Relaxed structures from a DFT study of the aqueous cleavage of the Si-Ge bond of Si(OH)2-Ge on an edge of a ten-atom cage cut from silicon and capped with H, as on a (100) face, with Si elsewhere (a cluster model of SiGe) by water; 3 further explicit waters

They can include metastable forms and fragments. Learned potentials proposed many of the starting structures.

The reactants' complex (1 Ge, 24 H, 6 O and 9 Si atoms, singlet), relaxed in B3LYP-D4 in a continuum of water:
40
pbc="F F F"
O -2.329 1.391 -1.012
Si -0.735 1.143 -0.663
O 0.139 1.741 -1.942
Si -0.272 2.282 1.339
Si -1.793 1.53 2.961
Si -1.563 -0.784 3.283
Si 0.622 -1.187 4.047
Si 2.189 -0.498 2.44
Si 1.928 1.794 1.999
Si 1.83 -1.726 0.475
Ge -0.35 -1.217 -0.373
Si -1.93 -1.949 1.277
O -0.599 0.404 -4.254
O 2.652 0.983 -2.32
O 1.653 -1.159 -3.724
O -3.069 -0.135 -3.118
H -2.698 0.844 -1.757
H 1.113 1.511 -2.003
H -0.422 3.754 1.139
H -1.55 2.226 4.256
H -3.181 1.855 2.527
H -2.538 -1.234 4.32
H 0.806 -2.639 4.325
H 0.845 -0.45 5.322
H 3.569 -0.744 2.952
H 2.874 2.205 0.923
H 2.268 2.575 3.221
H 2.881 -1.405 -0.529
H 1.924 -3.183 0.774
H -0.592 -1.993 -1.692
H -1.793 -3.411 1.529
H -3.319 -1.702 0.8
H -0.596 0.918 -5.075
H -0.349 1.036 -3.539
H 2.413 0.144 -2.789
H 3.124 0.706 -1.52
H 1.344 -1.837 -3.104
H 0.834 -0.685 -3.996
H -2.236 -0.036 -3.638
H -3.095 -1.069 -2.859

The products' complex (1 Ge, 24 H, 6 O and 9 Si atoms, singlet), relaxed in B3LYP-D4 in a continuum of water:
40
pbc="F F F"
O 0.819 0.106 -2.616
Si -0.28 0.885 -1.661
O 0.22 0.917 -0.095
Si -2.283 -0.295 -1.597
Si -1.789 -2.582 -1.47
Si -0.745 -3.149 0.554
Si -2.229 -2.593 2.285
Si -2.553 -0.27 2.34
Si -3.459 0.445 0.293
Si -0.551 0.761 3.029
Ge 1.356 -0.667 2.775
Si 1.363 -2.146 0.894
O 2.797 1.803 0.311
O 1.696 3.586 -3.266
O 3.204 1.447 -2.378
O -0.527 2.412 -2.23
H 1.737 0.471 -2.624
H 1.127 1.244 0.11
H -3.093 -0.029 -2.82
H -3.046 -3.378 -1.57
H -0.927 -2.967 -2.623
H -0.546 -4.629 0.557
H -1.689 -3.055 3.595
H -3.529 -3.287 2.061
H -3.583 0.031 3.38
H -4.859 -0.066 0.238
H -3.534 1.934 0.271
H -0.346 2.093 2.409
H -0.699 0.993 4.497
H 1.404 -1.567 4.036
H 2.313 -3.251 1.214
H 1.869 -1.486 -0.333
H 2.867 2.72 0.621
H 3.224 1.269 1.001
H 2.352 2.882 -3.051
H 1.69 3.642 -4.233
H 3.244 1.556 -1.398
H 4.088 1.167 -2.66
H 2.658 0.171 2.8
H 0.243 2.884 -2.646

An intermediate (1 Ge, 24 H, 6 O and 9 Si atoms, singlet), relaxed in B3LYP-D4 in a continuum of water:
40
pbc="F F F"
O 1.107 2.424 -1.455
Si 0.107 1.688 -0.324
O -1.241 2.516 0.276
Si 0.909 -0.182 0.881
Si 2.26 -1.542 -0.479
Si 1.032 -2.68 -2.121
Si -0.625 -3.975 -1.078
Si -2.066 -2.607 0.172
Si -0.8 -1.503 1.806
Si -3.009 -0.966 -1.204
Ge -1.238 0.41 -2.06
Si 0.006 -1.073 -3.479
O 0.548 2.729 3.502
O 1.102 2.867 0.915
O -2.076 2.349 2.92
O 3.74 2.509 0.623
H 0.972 2.157 -2.375
H -2.069 2.345 -0.196
H 1.774 0.225 2.03
H 2.964 -2.53 0.39
H 3.311 -0.707 -1.129
H 1.942 -3.571 -2.9
H 0.007 -4.989 -0.185
H -1.402 -4.719 -2.11
H -3.107 -3.451 0.831
H -0.171 -2.505 2.715
H -1.697 -0.659 2.647
H -3.809 -1.609 -2.287
H -3.961 -0.154 -0.39
H -1.956 1.386 -3.051
H -0.852 -1.743 -4.499
H 1.062 -0.327 -4.226
H 0.939 1.927 3.882
H -0.424 2.544 3.447
H 0.9 2.8 1.898
H 2.091 2.764 0.819
H -1.834 2.381 1.965
H -2.364 1.436 3.072
H 4.001 1.688 1.071
H 3.93 2.345 -0.314

An intermediate (1 Ge, 24 H, 6 O and 9 Si atoms, singlet), relaxed in B3LYP-D4 in a continuum of water:
40
pbc="F F F"
O -1.686 2.411 -2.369
Si -1.613 1.872 -0.816
O -2.216 0.338 -0.68
Si 0.585 2.129 -0.07
Si 2.198 2.037 -1.781
Si 3.28 -0.026 -2.064
Si 3.957 -0.762 0.058
Si 2.049 -1.315 1.307
Si 0.938 0.702 1.769
Si 0.807 -2.888 0.079
Ge -0.198 -1.901 -1.89
Si 1.886 -1.613 -3.089
O -2.68 2.704 0.152
O -3.798 1.66 2.451
O -1.876 -2.092 2.839
O -3.429 -0.631 1.402
H -2.536 2.406 -2.839
H -1.656 -0.38 -1.124
H 0.617 3.526 0.463
H 1.563 2.482 -3.054
H 3.227 3.061 -1.434
H 4.497 0.254 -2.888
H 4.836 -1.96 -0.078
H 4.76 0.291 0.746
H 2.48 -1.86 2.632
H -0.377 0.462 2.428
H 1.774 1.456 2.75
H 1.736 -4.053 -0.088
H -0.24 -3.417 1.019
H -0.603 -3.276 -2.584
H 1.659 -1.108 -4.481
H 2.735 -2.836 -3.27
H -4.728 1.925 2.53
H -2.573 3.667 0.216
H -3.639 0.239 1.917
H -3.445 2.155 1.673
H -1.283 -1.528 3.364
H -1.28 -2.611 2.268
H -2.938 -0.316 0.571
H -2.788 -1.2 1.965

A reactant or product on its own (1 Ge, 18 H, 3 O and 9 Si atoms, singlet), relaxed in B3LYP-D4 in a continuum of water:
31
pbc="F F F"
O 3.999 0.356 1.248
Si 2.689 0.471 0.253
O 3.436 0.887 -1.158
O 1.877 -0.954 0.129
Si 1.085 1.986 1.013
Si -0.235 2.79 -0.751
Si -1.621 1.118 -1.637
Si -0.335 -0.616 -2.58
Ge -0.452 -2.702 -1.408
Si -0.798 -2.638 0.964
Si -1.749 -0.643 1.766
Si -3.032 0.341 0.066
Si -0.219 0.909 2.639
H 3.85 0.121 2.177
H 2.893 0.96 -1.958
H 2.335 -1.739 -0.211
H 1.802 3.135 1.638
H -1.078 3.91 -0.247
H 0.65 3.334 -1.819
H -2.447 1.729 -2.72
H -0.834 -0.846 -3.965
H 1.079 -0.173 -2.703
H -1.621 -3.508 -2.029
H 0.839 -3.503 -1.705
H -1.777 -3.718 1.283
H 0.455 -2.969 1.689
H -2.661 -1.012 2.89
H -3.988 -0.663 -0.48
H -3.826 1.478 0.61
H 0.68 0.227 3.613
H -0.997 1.933 3.394
